Calculated properties

compound  symmetry  case  method  remark  mean Fermi velocity [×10⁵ m/s]
Pd$_{3}$Bi  No. 51  r2SCAN structure, axes c < b < a  LAK  -  5.09
La$_{2}$Te$_{5}$  No. 63  r2SCAN structure, axes a < c < b  r2SCAN  without dispersion, so weakly bound layers or chains may lie too far apart  14.4
HfI3  P63/mcm  r2SCAN structure  HSE06  without dispersion, so weakly bound layers or chains may lie too far apart; this method found a gap on its coarse mesh, which may be false  10.6
LuPd$_{2}$Ge  No. 62  r2SCAN structure, axes c < b < a  LAK  -  4.25
Pd$_{13}$Tl$_{9}$  No. 164  r2SCAN structure  PBEsol  -  5.09
Rh$_{3}$Te$_{2}$  No. 63  r2SCAN structure, axes a < c < b  HSE06  -  5.76
NbRh$_{3}$  No. 221  r2SCAN structure  LAK  -  6.45
SrPdIn2  Cmcm  r2SCAN structure, axes a < c < b  LAK  -  7.40
MgGa$_{2}$  No. 194  r2SCAN structure  r2SCAN+SOC  -  9.20
MgRh$_{6}$As$_{4}$  No. 187  r2SCAN structure  r2SCAN+SOC  -  3.18
θ-copper dialuminide  No. 140  r2SCAN structure  HSE06  -  13.7
LuIrSn  P-62m  r2SCAN structure  LAK  -  5.04
Mo2GaC MAX phase  P63/mmc  r2SCAN structure  PBEsol  -  5.05
HfNiP  No. 62  r2SCAN structure, axes b < a < c  LAK  -  3.18
B2 RhZn  -  r2SCAN structure  r2SCAN  -  7.97
titanium phosphide (TiP)  No. 194  r2SCAN structure  PBEsol  -  3.66
AuTlSb  No. 33  r2SCAN structure, axes c < a < b  r2SCAN  without dispersion, so weakly bound layers or chains may lie too far apart  5.33
Lu$_{2}$Ir$_{3}$Si$_{5}$  No. 72  r2SCAN structure, axes c < a < b  HSE06  -  4.59
YRh$_{2}$Si$_{2}$  No. 139  r2SCAN structure  r2SCAN+SOC  -  5.86
Lu$_{6}$Ni$_{2}$Ga  No. 71  r2SCAN structure, axes a < b < c  LAK  -  2.34
TaOsTe$_{4}$  No. 31  r2SCAN structure, axes a < b < c  LAK  without dispersion, so weakly bound layers or chains may lie too far apart  3.13
MgPd$_{5}$P  No. 123  r2SCAN structure  r2SCAN+SOC  -  6.49
YRh$_{3}$C  No. 221  r2SCAN structure  LAK  -  5.71
Ta$_{2}$PdSe$_{6}$  No. 12  r2SCAN structure, axes b < c < a  LAK  without dispersion, so weakly bound layers or chains may lie too far apart  4.49
Hg$_{3}$NbF$_{6}$  No. 162  r2SCAN structure  r2SCAN  without dispersion, so weakly bound layers or chains may lie too far apart  16.5
CaZn$_{2}$Si$_{2}$  No. 139  r2SCAN structure  PBEsol  -  8.54
iodine (I)  No. 71  r2SCAN structure, axes a < b < c  r2SCAN  without dispersion, so weakly bound layers or chains may lie too far apart; the lattice has imaginary phonons at 295 K in one or more functionals  13.5
La2Ir7  R-3m  r2SCAN structure  LAK  -  2.92
BaPt2Ga2  P21/c  r2SCAN structure, axes b < c < a  r2SCAN  -  4.17
δ-tantalum nitride  No. 225  r2SCAN structure  HSE06  the lattice has imaginary phonons at 295 K in one or more functionals  13.0
antiperovskite Sc$_{3}$InN  No. 221  r2SCAN structure  r2SCAN  -  3.56
YRh2Si  P63/mmc  r2SCAN structure  PBEsol  -  4.79